First-principles data

Crystal, Symmetry, Case, experiment, Functional, Remark, Vacuum work function [eV]
iridium, "Fm-3m, cubic", "(5 -1 1) free surface, miscut from (100), without reconstruction", -, GGA-PBEsol, not checked against measurements, 5.46
nickel monosilicide(110), "Pnma, orthorhombic", "outer planes as cut: Si/Si/Ni2/Si at depths of 0.0/0.4/0.9/1.4 Å, axes: 5.2 × 3.4 × 5.6 Å", NiSi (Pnma): work function 4.82 eV, r²SCAN+rVV10//rev-vdW-DF2, not checked against measurements, 4.70
Rh₂Si (rhodium silicide), "Pnma, orthorhombic", "(102) slab, outer planes as cut: Rh/Rh/Rh/Rh at depths of 0.0/0.2/0.3/0.5 Å, axes: 5.5 × 3.9 × 7.4 Å", -, RPBE//rev-vdW-DF2, not checked against measurements, 4.53
TiSi, Pnma, "(111) surface, outer planes as cut: Ti/Si/Ti/Si at depths of 0.0/0.3/0.4/1.0 Å, axes: 6.5 × 3.6 × 5.0 Å", -, r²SCAN+rVV10//rev-vdW-DF2, not checked against measurements, 3.83
Cu(111) with one in four surface atoms substituted by In, -, -, -, RPBE, the added element's arrangement is assumed, 4.13
WAl₅ intermetallic, "P6₃22, hexagonal", "(0001) slab, outer planes as cut: Al2W/Al3/Al2W/Al3 at depths of 0.0/2.2/4.4/6.6 Å", -, RPBE//rev-vdW-DF2, not checked against measurements, 4.15
HfSi, Pnma, "(001) surface, outer planes as cut: Si/Hf/Hf/Si at depths of 0.0/0.1/1.4/1.5 Å, axes: 6.9 × 3.8 × 5.2 Å", -, r²SCAN+rVV10//rev-vdW-DF2, not checked against measurements, 4.07
magnesium (0001) surface, -, -, -, r²SCAN+rVV10, -, 3.96